compound	symmetry	system	measured	method	remark	me* [m_0]
tetragonal tungsten trioxide	No. 113	+2.4% equibiaxial strain in (001)	unstrained WO3 (P21/c): electron mass = 0.9 m_e (298 K, approximate value)	DFT (PBE)	-	0.48
trigonal TiGeSi2O8	No. 156	under 15 GPa pressure	-	rSCAN	-	0.94
rhombohedral SnSi7C8	No. 160	-	-	GFN1-xTB (tight binding)	-	0.72
HgAl2Te4	I-4	-	-	DFT-LDA	-	0.25
α-gallium phosphate	No. 152	+0.75% equibiaxial strain in (0001)	-	DFT (PBE)	doubtful: the differences between the cells may be largely numerical noise or rounding	0.52
trigonal InGa3Te4	No. 156	-	-	PBE+D3(BJ)	doubtful: the gap is so narrow that the bands may be inverted	0.34
monoclinic YLuTa2O8	No. 3	+2.4% biaxial (010) strain at constant perpendicular cell length	-	DFT (r2SCAN)	-	2.05
BiSbSeTe2	-	ultrathin sheet, +3.2% in-plane uniaxial strain perpendicular to the shortest lattice vector	-	DFT (r2SCAN)	-	0.11
rhombohedral InGaMgO4	No. 160	uniaxial [0001] strain of +0.5%	-	DFT (PBEsol)	-	0.24
triclinic CaZnPt2F12	No. 2	-	-	DFT (PBE)	doubtful	3.50
cubic CdZn3Se4	No. 215	at the lattice parameters of CdZn3S4	-	GLLB-SC	-	0.14
B-Nb2O5	C2/c	-1% uniaxial strain along [100]	Nb2O5 (α): electron mass = 4 m_e (oxygen-deficient, n-type, Seebeck effect)	DFT (PBE)	-	1.16